Simulation summary

Task: estimate the GGA-PBEsol result for ordered KIn0.5Ga0.5Te2 in C2 (remark: doubtful: the cells may differ in a second way, such as a distortion that only some of them made, so their differences needn't come from the stated change).
Answer: configurational energy relative to the ordered I-4 structure containing 100% unlike pairs -5.028 meV/atom

Task: estimate the rSCAN result for KGaSiS4 in C2 (remark: doubtful: it includes the strain energy of another functional's geometry).
Answer: configurational energy relative to the ordered I-4 structure containing 100% unlike pairs 31.78 meV/atom

Task: estimate the HSE result for CaAgAsS4 in I-4 (ordered, space group I-4, 78% unlike pairs) (remark: doubtful: the cells may differ in a second way, such as a distortion that only some of them made, so their differences needn't come from the stated change).
Answer: configurational energy relative to the ordered I-4 structure containing 100% unlike pairs -10.22 meV/atom

Task: estimate the r²SCAN result for CsRbOsO4 in C2.
Answer: configurational energy relative to the ordered I-4 structure containing 100% unlike pairs -0.313 meV/atom